Simulation summary

TASK on r2SCAN geometries predicts that heavily titanium-doped GaN (P63mc, 2.78% of the gallium replaced, 1.2×10²¹ dopant atoms/cm³) (q = 0 dopants in a periodic supercell, undoped-host r2SCAN lattice parameters, site symmetry Cs, scalar-relativistic) (remark: not checked against measurements; another form is close in energy, and other methods may prefer it; dopant states pin the Fermi level, so the carrier count is an estimate) has a Ti contribution to the conduction band minimum of 0.4 % and a conduction band edge spin splitting (minority minus majority) of 0.013 eV.

LAK on r2SCAN geometries predicts that α-phase Ga₂O₃ (space group R-3c) with 3.12% of the Ga atoms replaced by Ti (1.3×10²¹ cm⁻³) (periodic array of neutral dopants, undoped r2SCAN lattice, site symmetry 1, no SOC) (remark: not checked against measurements; another form is close in energy, and other methods may prefer it) has a Ti contribution to the conduction band minimum of 0.6 % and a conduction band edge spin splitting (minority minus majority) of 0.006 eV.